First-principles data

* orthorhombic beryllium silicon nitride (Pna21), at p = 2.5 GPa: HLE17 computed E_gap 6.41 eV
* tetragonal Al4P2BiSb (P-4m2): HSE06 computed E_gap 0.87 eV